{"compound": "Al(CH3) + H → Al + CH4 (all species adsorbed on Al-terminated NiAl(100))", "method": "harmonic transition-state theory on r2SCAN+rVV10//rev-vdW-DF2", "remark": "the same calculation in rev-vdW-DF2 missed its lab check on barriers", "log10 of the forward rate constant in s⁻¹ (200 °C, per site at unit coverages)": -7.5, "log10 of the forward rate constant in s⁻¹ (300 °C, per site at unit coverages)": -4.0, "log10 of the forward rate constant in s⁻¹ (400 °C, per site at unit coverages)": -1.5, "log10 of the backward rate constant in s⁻¹ (300 °C, per site at unit coverages)": -0.6}
{"compound": "elementary step SiCl2CH2CHCH2* → CH2CHCH2* + SiCl2* on CoSi2(110) with mixed Co/Si termination", "method": "harmonic transition-state theory on r2SCAN+rVV10//rev-vdW-DF2", "remark": "the same calculation in rev-vdW-DF2 missed its lab check on barriers", "log10 of the forward rate constant in s⁻¹ (200 °C)": 1.1, "log10 of the forward rate constant in s⁻¹ (300 °C)": 3.1, "log10 of the forward rate constant in s⁻¹ (400 °C)": 4.6, "log10 of the backward rate constant in s⁻¹ (300 °C, per site at unit coverages)": 6.7}